{"compound": "NH* + * → H* + N* on Si-terminated NiSi₂(111), with * a surface site", "method": "harmonic transition-state theory on r²SCAN+rVV10//rev-vdW-DF2", "remark": "the same calculation in rev-vdW-DF2 missed its lab check on barriers", "log10 of the forward rate constant in s⁻¹ at 200 °C": 0.7, "log10 of the forward rate constant in s⁻¹ at 300 °C": 2.9, "log10 of the forward rate constant in s⁻¹ at 400 °C": 4.4, "log10 of the site-normalized backward rate constant in s⁻¹ at unit coverages, 300 °C": 8.6}
{"compound": "CH₃C(C)CC(CH₃)CHO(ads) → CH₃C(C)CC(CH₃)CO(ads) + H(ads) on the Ru(101̄1) surface", "method": "harmonic transition-state theory on optB88-vdW//rev-vdW-DF2", "remark": "the same calculation in rev-vdW-DF2 missed its lab check on barriers", "log10 of the forward rate constant in s⁻¹ at 200 °C": 12.2, "log10 of the forward rate constant in s⁻¹ at 300 °C": 12.4, "log10 of the forward rate constant in s⁻¹ at 400 °C": 12.6, "log10 of the site-normalized backward rate constant in s⁻¹ at unit coverages, 300 °C": 7.3}
{"compound": "dissociation of adsorbed AlCl₃I into AlCl₃* and I* on Al-terminated θ-CuAl₂(001)", "method": "harmonic transition-state theory on RPBE//rev-vdW-DF2", "log10 of the forward rate constant in s⁻¹ at 200 °C": 12.1, "log10 of the forward rate constant in s⁻¹ at 300 °C": 12.1, "log10 of the forward rate constant in s⁻¹ at 400 °C": 12.1, "log10 of the site-normalized backward rate constant in s⁻¹ at unit coverages, 300 °C": 9.4}
{"compound": "AlH₃(N(CH₃)₃)* → AlH₂(N(CH₃)₃)* + H* on Al/Co-terminated CoAl(110)", "method": "harmonic transition-state theory on r²SCAN+rVV10//rev-vdW-DF2", "remark": "the same calculation in rev-vdW-DF2 missed its lab check on barriers; it probably has a faster way to split; the slab's lower magnetic state isn't used", "log10 of the forward rate constant in s⁻¹ at 200 °C": 12.9, "log10 of the forward rate constant in s⁻¹ at 300 °C": 13.0, "log10 of the forward rate constant in s⁻¹ at 400 °C": 13.0, "log10 of the site-normalized backward rate constant in s⁻¹ at unit coverages, 300 °C": 9.8, "log10 of the reactive sticking coefficient at 300 °C": 0.0}
{"compound": "H-elimination step cyclo[CCHCHCHCHCH]* → cyclo[CCCHCHCHCH]* + H* on an Ir(211) slab", "method": "harmonic transition-state theory on RPBE//rev-vdW-DF2", "log10 of the forward rate constant in s⁻¹ at 200 °C": 3.7, "log10 of the forward rate constant in s⁻¹ at 300 °C": 5.4, "log10 of the forward rate constant in s⁻¹ at 400 °C": 6.6, "log10 of the site-normalized backward rate constant in s⁻¹ at unit coverages, 300 °C": 2.1}
{"compound": "RhCl(PF₃)₂(ads) → Rh(PF₃)₂(ads) + Cl(ads) on the Rh(211) surface", "method": "harmonic transition-state theory on r²SCAN+rVV10//rev-vdW-DF2", "remark": "the same calculation in rev-vdW-DF2 missed its lab check on barriers; a bond is so stretched that an adsorbate may be little more than its pieces; it probably has a faster way to split; the slab's lower magnetic state isn't used", "log10 of the forward rate constant in s⁻¹ at 200 °C": 11.5, "log10 of the forward rate constant in s⁻¹ at 300 °C": 11.7, "log10 of the forward rate constant in s⁻¹ at 400 °C": 11.8}
{"compound": "the reaction Ru(CH3C(O)CC(CH3)O)(acac)2* → Ru(acac)2* + CH3C(O)CC(CH3)O* on Al-terminated RuAl(100)", "system": "acac: acetylacetonate", "method": "harmonic transition-state theory on RPBE//rev-vdW-DF2", "remark": "close to its periodic image, so may depend on the cell's size", "log10 of the forward rate constant in s⁻¹ at 200 °C": 11.2, "log10 of the forward rate constant in s⁻¹ at 300 °C": 11.9, "log10 of the forward rate constant in s⁻¹ at 400 °C": 12.3}
{"compound": "SiCl₄(ads) → SiCl₃(ads) + Cl(ads) on the Mo(110) surface", "method": "harmonic transition-state theory on rev-vdW-DF2", "remark": "this method missed its lab check on barriers; the saddle is mainly another motion than the bond's breaking; further bonds break past the saddle", "log10 of the forward rate constant in s⁻¹ at 200 °C": 12.0, "log10 of the forward rate constant in s⁻¹ at 300 °C": 12.1, "log10 of the forward rate constant in s⁻¹ at 400 °C": 12.1, "log10 of the site-normalized backward rate constant in s⁻¹ at unit coverages, 300 °C": -12.2, "log10 of the reactive sticking coefficient at 300 °C": 0.0}
{"compound": "elementary step CH₃CH₂CH₂C* + * → CH₃CH₂CHC* + H* on C54-TiSi₂(111) with Si termination", "method": "harmonic transition-state theory on rev-vdW-DF2", "remark": "this method missed its lab check on barriers", "log10 of the forward rate constant in s⁻¹ at 200 °C": 6.5, "log10 of the forward rate constant in s⁻¹ at 300 °C": 7.6, "log10 of the forward rate constant in s⁻¹ at 400 °C": 8.4, "log10 of the site-normalized backward rate constant in s⁻¹ at unit coverages, 300 °C": 8.0}
{"compound": "reaction Mo(CH3NCH2)(N(CH3)2)* → Mo(N(CH3)2)* + CH3NCH2* on Si-terminated hexagonal MoSi2(10-11)", "method": "harmonic transition-state theory on rev-vdW-DF2", "remark": "this method missed its lab check on barriers; only an estimate, as no saddle converged", "log10 of the forward rate constant in s⁻¹ at 200 °C": 10.7, "log10 of the forward rate constant in s⁻¹ at 300 °C": 11.0, "log10 of the forward rate constant in s⁻¹ at 400 °C": 11.2, "log10 of the site-normalized backward rate constant in s⁻¹ at unit coverages, 300 °C": 8.4}
{"compound": "the reaction AlBrI3* → AlBrI2* + I* on Al-terminated Al3Ti(110)", "method": "harmonic transition-state theory on optB88-vdW//rev-vdW-DF2", "remark": "the same calculation in rev-vdW-DF2 missed its lab check on barriers", "log10 of the forward rate constant in s⁻¹ at 200 °C": 4.3, "log10 of the forward rate constant in s⁻¹ at 300 °C": 5.7, "log10 of the forward rate constant in s⁻¹ at 400 °C": 6.8, "log10 of the site-normalized backward rate constant in s⁻¹ at unit coverages, 300 °C": -2.0}
{"compound": "reaction Ni(CH₂CHCH₂)₂* + H* → Ni(CH₂CHCH₂)* + CH₃CHCH₂* on the Ni/Si-terminated NiSi(111) surface", "method": "harmonic transition-state theory on rev-vdW-DF2", "remark": "this method missed its lab check on barriers; a much lower path may exist", "log10 of the site-normalized forward rate constant in s⁻¹ at unit coverages, 200 °C": -2.4, "log10 of the site-normalized forward rate constant in s⁻¹ at unit coverages, 300 °C": 0.4, "log10 of the site-normalized forward rate constant in s⁻¹ at unit coverages, 400 °C": 2.3, "log10 of the site-normalized backward rate constant in s⁻¹ at unit coverages, 300 °C": -8.2}